DFT results

## low quartz (O2Si), defect pair of a gallium-for-silicon substitution and a sulfur-for-oxygen substitution, charge 0, spin 1/2, about C1 symmetry, nucleus: O with 2 Si at 1.62 Å, 3.35 Å from the atom with the most spin
r2SCAN on HSE06 geometries results
remark: in a test radical the isotropic part was over 25% off the all-electron value
Fermi contact hyperfine coupling a_iso of ¹⁷O: -5.79 MHz
¹⁷O anisotropic hfi parameter (A∥ − a)/2: -1.78 MHz

## chlorinated (-111) facet of m-HfO2 carrying 9.2 Cl per square nanometre, reaction Hf(tfac)3* + Cl* → Hf vacancy + HfCl(tfac)3(g) (tfac = trifluoroacetylacetonate) at a top Hf atom (originally bonded to 4 O and 3 Cl), 1.31 nm^2 surface supercell
HSE06-D3(BJ)//r2SCAN+rVV10 results
remark: not checked against measurements; crowded by its periodic images; includes the strain of a crowded layer; may include a rearrangement of the surface
energy to desorb the etch product: 2.14 eV